Crystal, Symmetry, Functional, Remark, Result
orthorhombic Ru5 Sc6 Si1, Cmmm, r2SCAN meta-GGA, -, elastic tensor component C11 224 GPa; elastic tensor component C12 106 GPa; elastic tensor component C13 100 GPa; elastic tensor component C22 233 GPa; elastic tensor component C23 95.7 GPa; elastic tensor component C33 234 GPa
cubic C1 Sc3 Zn1, Pm3̄m, r2SCAN meta-GGA, "metallic, and in good metals electrons carry most of the heat", B/G 1.34; compressional wave velocity 7.15 km s⁻¹; S-wave velocity V_S 4.37 km s⁻¹; Debye sound velocity v_D 4.82 km s⁻¹; T_Debye 547 K; amorphous limit of the lattice thermal conductivity 1.3 W/(m K)
rhombohedral C2 N1 U4, R3̄m, r2SCAN meta-GGA, -, plasma frequency ω_p 2.97 eV; Fermi velocity v_F (rms) 2.21 ×10⁵ m/s; product of electrical resistivity ρ and carrier mean free path λ 13.0 ×10⁻¹⁶ Ω m²; plasma frequency along the direction where it is lowest 2.36 eV; max. plasma freq. 3.23 eV; product of bulk resistivity and mean free path (ρ_0λ) along the optimal axis 10.9 ×10⁻¹⁶ Ω m²
monoclinic Ga4 La3 Sc2, C2/m, r2SCAN meta-GGA, -, elastic tensor component C46 2.9 GPa
monoclinic Ag2 Br8 Na1 Sb1, P2/m, r²SCAN+rVV10, -, formation energy per atom -0.63 eV atom⁻¹
orthorhombic Hg1 Rb1 Sc1 Te3, Cmcm, r²SCAN+rVV10, -, calculated smallest same-k valence-to-conduction gap with SOC 0.79 eV
TiMo2C2, C2/c, r2SCAN meta-GGA, -, interband contribution to ε_2 at 0.5 eV 58; interband contribution to ε_2 at 0.75 eV 50; interband contribution to ε_2 at 1 eV 39; interband contribution to ε_2 at 1.25 eV 37; interband contribution to ε_2 at 1.5 eV 31; interband contribution to ε_2 at 2 eV 23
BaSmTcN4, P21/m, r2SCAN meta-GGA, 4f levels left out, hull distance 0.0 meV/atom; crystal density 5.89 g/cm^3